According to r2SCAN-D4/SMD//B3LYP-D4, the aqueous cleavage of the Si-N bond of SiF3-N(SiH3)2 (a cluster model of silicon nitride) by HF (3 further explicit waters, etchant at 1 mol/L, associative path) (remark: this method missed its lab check; the change with temperature is unreliable; ωB97M-V's Si-N barriers are far below those from measured etch rates) has a log10 of the pseudo-first-order Eyring rate constant per bond in s⁻¹ at 80 °C and 1 mol/L etchant of 6.8. At the PBE0-D3(BJ)/SMD//B3LYP-D4 level, the aqueous cleavage of the Si-O bond of Si(CH3)3-OSiH3 (a cluster model of a low-k organosilicate) by NH2OH (by its O) (associative pathway, 3 additional explicit waters, etchant concentration 1 mol/L) (remark: this method missed its lab check; the change with temperature is unreliable) shows a log10 of the pseudo-first-order Eyring rate constant per bond in s⁻¹ at 80 °C and 1 mol/L etchant of -5.3. At the r2SCAN-D4/SMD//B3LYP-D4 level, the aqueous cleavage of the Si-N bond of SiCl(OH)2-NHSiH3 (a cluster model of nitride with leftover Cl) by HF with H3O⁺ (extra explicit H2O: 3, etchant: 1 mol/L, preassociated, mechanism: associative) (remark: this method missed its lab check; the change with temperature is unreliable; ωB97M-V's Si-N barriers are far below those from measured etch rates) shows a per-bond log10 TST rate (rate in s⁻¹) for 1 M preassociated etchant at T = 80 °C of 4.6. At the ωB97M-V/C-PCM//B3LYP-D4 level, the aqueous oxidation of the Si-Si bond of Si(OH)-Si under the dimer of a nine-atom cage cut from Si(100) and capped with H (a cluster model of silicon) by peracetic acid (reactants plus 3 explicit H2O, etchant conc. 1 M, multistep oxidative route) (remark: this method missed its lab check; the change with temperature is unreliable) shows a log10 of the pseudo-first-order Eyring rate constant per bond in s⁻¹ at 80 °C and 1 mol/L etchant of -2.4. At the ωB97M-V/C-PCM//B3LYP-D4 level, the aqueous cleavage of the Si-N bond of Si(NH2)-NH at a corner of the cage Si4(NH)6, whose other corners bear H (a cluster model of silicon nitride) by F⁻ (3 further explicit waters, etchant at 1 mol/L, associative path) (remark: this method missed its lab check; the change with temperature is unreliable; ωB97M-V's Si-N barriers are far below those from measured etch rates) shows a log10 of the pseudo-first-order Eyring rate constant per bond in s⁻¹ at 80 °C and 1 mol/L etchant of 2.2. According to LC-ωPBE-D3(BJ)/SMD//B3LYP-D4, the aqueous cleavage of the Si-O bond of Si(OH)2F-OSiH3 (a cluster model of SiO2) by HF2⁻ (3 further explicit waters, etchant at 1 mol/L, associative path) (remark: this method missed its lab check; the change with temperature is unreliable) has a log10 of the pseudo-first-order Eyring rate constant per bond in s⁻¹ at 80 °C and 1 mol/L etchant of 4.4. At the LC-ωPBE-D3(BJ)/SMD//B3LYP-D4 level, the cleavage of the Ti–O bond by HF in water for the Ti(OH)$_3$-OTi(OH)$_3$ cluster model of TiO$_2$ (explicit solvation by 3 further H2O, 1 mol dm⁻³ etchant, mechanism in which the metal first coordinates the new ligand) (remark: this method missed its lab check; the change with temperature is unreliable; the metal has fewer neighbors than in many solids, so may react far more easily than its film; the metal may hold too few waters; ωB97M-V's barriers on metals are below measured ones; forms with a further bridge, which can be much lower, were left out) shows a log10 of the pseudo-first-order Eyring rate constant per bond in s⁻¹ at 80 °C and 1 mol/L etchant of 6.7. At the LC-ωPBE-D3(BJ)/SMD//B3LYP-D4 level, the aqueous cleavage of the Si-O bond of Si(OH)2F-OSi(OH)3 (a cluster model of SiO2) by acid hydrolysis with H3O⁺ (3 further explicit waters, etchant at 1 mol/L, associative path) (remark: this method missed its lab check; the change with temperature is unreliable; probably too high, as the hydronium must stay beside the bond) shows a log10 of the pseudo-first-order Eyring rate constant per bond in s⁻¹ at 80 °C and 1 mol/L etchant of -0.8 and a log10 of the pseudo-first-order Eyring rate constant per bond in s⁻¹ at 160 °C and 1 mol/L etchant of -0.6.